Formula; Symmetry; System; Functional; Remark; Result
initially bare α-Al2O3(0001), after adsorbing 10.2 HCl per nm²; -; removal of one surface atom as AlCl3(g), 1.37 nm² cell; r2SCAN+rVV10; "not checked against measurements; a rebuilt layer, which a real surface needn't reach; an upper bound"; removal energy (at the easiest site found, with any ligands taken from the surface) 1.25 eV
unsupported (110) nanosheet comprising 6 cationic layers of t-HfO2 (P42/nmc); -; reference cell for hkl: 3.6 × 3.6 × 5.2 Å, O → NH substitutions per face: 2 per 26 Å²; LDA on r2SCAN+rVV10 geometries; not checked against measurements; energy of the crystal that it was cut from relative to the bulk monoclinic (P21/c) phase 114.6 meV per cation
wet-etch step in which OH⁻(aq) breaks the Ge-Ge bond of GeH(SiH3)2-GeH3 (cluster model of SiGe); -; 3 more waters included explicitly, 1 mol dm⁻³ etchant, proceeds directly with no adduct; LC-ωPBE-D3(BJ)/SMD//B3LYP-D4; this method missed its lab check; "Gibbs energy of the reactant complex relative to the separated reactants (25 °C) 34.6 kJ/mol; Gibbs energy of the first transition state relative to the separated reactants (Ge-O forms, Ge-Ge breaks and H transfer, 25 °C) 105.7 kJ/mol; Gibbs energy of the intermediate relative to the separated reactants (with the bond broken and a new group on the center, 25 °C) 105.9 kJ/mol; Gibbs energy of the second transition state relative to the separated reactants (H transfer, 25 °C) 127.3 kJ/mol; Gibbs energy of the product complex relative to the separated reactants (25 °C) 51.7 kJ/mol"
4H-carborundum; -; nearest-neighbor P_C–Vac_C pair, 4H polytype, charge 0, spin 1/2, on the hexagonal site of C and the quasi-cubic site of C, about Cs symmetry, nucleus: C with 4 Si at 1.86 to 1.90 Å, 1.9 Å from the atom with the most spin, mean of 2 alike; HSE; this charge is never the stable one; "isotropic ¹³C hyperfine coupling a 5.00 MHz; axial ¹³C hyperfine coupling b (A∥ = a + 2b) 1.67 MHz; net spin on the atom (in its Voronoi cell) 0.015 electrons; net s spin on the atom (in its PAW sphere) 0.001 electrons; net p spin on the atom (in its PAW sphere) 0.005 electrons"
Si(100)-(2×1) surface with every surface dimer terminated by one F per atom; -; "etch step (*O)2(*SiF)SiF + F(g) → (*O)(*SiF)SiF2 + *O• (F• breaking the Si-O back bond, from the Si side; O inserted in two of its back bonds), A = 1.18 nm² per surface cell"; r2SCAN+rVV10; "this method missed its lab check on barriers; a barrierless path may exist; its electronic state is in doubt; semilocal DFT tends to lower or remove radicals' barriers; the saddle covers only a later part of the step"; "activation barrier (from the start of the path) 0.07 eV; transition-state energy (relative to the separated reactants) -3.09 eV; overall barrier (largest rise from any state to a later one) 0.07 eV"
perovskite-type SrTiO3 in which hafnium replaces 1 of the titanium atoms in 4 formula units; -; biaxially strained (001) film, ε = -3%, space group P4, pseudo-cubic frame with a ≤ b; r2SCAN+rVV10; "not checked against measurements; for one orientation of the dopants; the cell is polar, so this may be a frozen ferroelectric's response; omits the quantum motion that keeps real SrTiO3 non-polar; includes local shifts around the defects"; ionic polarization from formal charges 13.1 μC/cm²
amorphous TiO2 with 4.1×10¹⁴ OH/cm²; -; "reaction O-H* + Ti(NMe2)4 → O-Ti(NMe2)3* + HNMe2 (Ti(NMe2)4 = tetrakis(dimethylamido)titanium) at a full inhibitor layer of bis(dimethylamino)dimethylsilane (bound by SiMe2(NMe2)2 + H* → SiC4H12N* + C2H7N; 2.0 per nm²), 1.46 nm² supercell, gas pressure 10 Pa"; transition-state theory on r2SCAN+rVV10; "not checked against measurements; one patch of a glass that a learned potential made; with estimated vibrations"; "log10 of the net rate per site in s⁻¹, ignoring competing reactions (150 °C) -2.3; log10 of the net rate per site in s⁻¹, ignoring competing reactions (250 °C) -3.0; log10 of the net rate per site in s⁻¹, ignoring competing reactions (350 °C) -3.5"
the gas-phase oxidative addition Ru(C2H5)Cp(CO) + CH4 → RuH(C2H5)(CH3)Cp(CO); -; -; ωB97X-D3(BJ); -; Hirshfeld charge on the Ru in the product 0.37 e
electron-induced fragmentation of gas-phase FeI into I⁺, a neutral iron atom and 2 outgoing electrons; -; -; PBE0-D3(BJ)//ωB97X-D3(BJ); "not checked against measurements; includes a large, rough spin-orbit shift; a ground state's spin is unsure"; thermochemical threshold energy at 0 K 12.78 eV
fluorine substituting for oxygen in amorphous indium gallium zinc oxide (In:Ga:Zn = 3:1:1); -; EF at CBM, vs. ½F2 and ½O2, original O-site coordination: 1 Zn (1.91 Å) + 2 In (2.02, 2.03 Å); HISS; "a learned potential made the glass; not checked against measurements; one site in one model; the ion has left its site, so it's more like an interstitial near a neutral vacancy; includes a lasting rearrangement of the glass"; formation energy (charge -1) 1.21 eV
bare (-111)-oriented monoclinic ZrO2 surface; -; ordered monolayer of the amine C4H11N (R-NH2 → RNH2*, R = butyl), packing density 4.51 molecules/nm², 2 per supercell; rev-vdW-DF2; -; "number of gauche bonds in the tails 0 per cell; mean number of bonds to the surface 1 per molecule; mean bond length from the molecule's N to the surface's Zr 2.44 Å"
wurtzite GaN; P63mc; Mn on Ga's site, net spin 2 μB at charge +2 and 3 μB at charge +1; DD-r2SCAN; such barriers missed their lab check, and real ones can be far lower; "Marcus capture barrier (electron capture at charge +2) 2.11 eV; classical capture barrier from the configuration-coordinate curves (hole capture at charge +1) 0.00 eV; Marcus capture barrier (hole capture at charge +1) 0.00 eV"
elemental ruthenium (Ru); #194; yttrium on a ruthenium site at a coherent twin boundary (CTB) on (10-12); RPBE on r2SCAN geometries; "not checked against measurements; the reference site may not be converged"; "segregation energy (on the tighter site in the fault plane, negative if bound) 0.402 eV; segregation energy (on the lowest site near the fault, negative if bound) -1.414 eV"
O-O bond scission in adsorbed O2 to give 2 O* on Rh(111) precovered by 9.9 O nm⁻²; -; lateral cell area: 1.01 nm²; harmonic transition-state theory on r2SCAN+rVV10//rev-vdW-DF2; "the same calculation in rev-vdW-DF2 missed its lab check on clean surfaces' barriers; the layer rearranges into a higher form than its reference, and a lower one may exist; the search may have missed a lower arrangement of the layer; any barrier to entering the layer is left out; the slab's lower magnetic state isn't used"; log10 of the reaction probability per collision from the gas (300 °C, if the layer doesn't block it) -7.1
gaseous Ru(PhEt); -; name: (ethylbenzene)ruthenium; ωB97M-V//ωB97X-D3(BJ); not checked against measurements; "vertical ionization energy 5.99 eV; adiabatic ionization energy 5.96 eV; vertical electron affinity 0.22 eV; adiabatic electron affinity 0.27 eV; anion vertical detachment energy 0.23 eV"
O vacancy in amorphous In–Zn–O with a cation ratio In:Zn of 1:3; -; site average; HSE; "a learned potential made the glass; probably too shallow; leaves out levels buried in the valence band, so may be too shallow; some of its traps are shallow in r2SCAN, and may ionise in a larger cell"; filled Kohn-Sham defect level relative to the conduction band minimum (charge 0) -0.84 eV
oxygen vacancy near the a-SiO2/a-InGaZnO4 interface (model 2); -; 2.1 Å into the amorphous InGaZnO4 from interface 2, total charge +1, reaction: H in the O vacancy → the vacancy + H on a nearby anion; r²SCAN; "one path at one site in one model; an end point may not be fully relaxed; may include a change elsewhere in the stack; the end differs between HSE06 and r2SCAN; not checked against measurements"; reverse barrier 0.63 eV
clean Si(001)-(2×1); -; "reaction SiH2Cl2(g) → SiHCl2* + H* (dissociative adsorption; SiHCl2 goes to the Ge atom and H to the Si atom) at neighbouring atoms of two dimers in one row (bare Si and bare Ge), lateral cell area of 2.36 nm²"; rev-vdW-DF2//r2SCAN+rVV10; "not checked against measurements; the path was followed in a higher electronic state"; reaction energy (from the separated reactants to the product) -1.53 eV
wurtzite AlN doped with 33.3% Lu on the cation sites; -; (0001) film, +3% biaxial strain, Al32Lu16N48 SQS cell, homogeneous polarization switching via the h-BN-like structure; r²SCAN; "the same calculation in r2SCAN+rVV10 missed its lab check; real films switch at far lower fields"; "intrinsic coercive field from the path's steepest slope (forward) 17.6 MV/cm; intrinsic coercive field from the path's steepest slope (backward) 17.7 MV/cm"
methylated amorphous SiO2 (a model of SiOCH), with 2.8 Si-CH3 and 1.4 OH per nm²; -; "(ethylcyclopentadienyl)(pyrrolyl)ruthenium adsorbed on a full inhibitor layer of acetic acid (bound by AcOH + OH* → C2H3O2* + H2O; 0.7 per nm²), 1.45 nm² cell"; ωB97M-V//r2SCAN+rVV10; "not checked against measurements; one patch of a glass that a learned potential made; the slab may have a lower form"; molecular adsorption energy (negative if bound) -0.74 eV
β-trisilicon tetranitride; #176; As_Si defect; HSE; this charge state isn't settled; "distance from the As atom to its nearest neighbour, N (charge +1) 1.77 Å; displacement of the As atom from the lattice site (charge +1) 0.02 Å; distance from the As atom to its nearest neighbour, N (charge -1) 1.85 Å; displacement of the As atom from the lattice site (charge -1) 1.53 Å; distance from the As atom to its nearest neighbour, N (charge -3) 1.93 Å; displacement of the As atom from the lattice site (charge -3) 1.93 Å"
amorphous Ga2O3 (a-Ga2O3); -; "Ga atom (bonded to 4 O; 3.09 Å from the defect) at interstitial H (charge +1; as a hydroxyl; nearest metals Ga at 2.4 Å, Ga at 2.5 Å, Ga at 2.7 Å, Ga at 3.1 Å and Ga at 3.3 Å)"; LAK on r2SCAN geometries; "such values missed their lab check; a learned potential made the glass; includes a lasting rearrangement of the glass"; quadrupole coupling C_Q of ⁷¹Ga 29.1 MHz
titanium(III) nitride (TiN); #225; cleavage fracture on (210) planes, cleaved between atomic layers 0.95 Å apart, each surface terminated by both Ti and N; r²SCAN; r2SCAN probably overstates the clean faces' magnetism; "traction (at a rigid opening of 0.15 Å) 25.1 GPa; traction (at a rigid opening of 0.3 Å) 37.0 GPa; traction (at a rigid opening of 0.45 Å) 40.8 GPa; traction (at a rigid opening of 0.49 Å) 41.0 GPa; traction (at a rigid opening of 0.6 Å) 40.0 GPa; traction (at a rigid opening of 0.8 Å) 35.2 GPa"
GaAs (F-43m) at 6.25% Si occupancy of the Ga site (1.4×10²¹ Si atoms per cm³); -; periodic neutral impurities, r2SCAN lattice of the undoped host; r²SCAN; the same calculation in HSE06 missed its lab check; change from spin-orbit coupling in the optical effective mass (undoped host with as many electrons in rigid bands) 0.0 %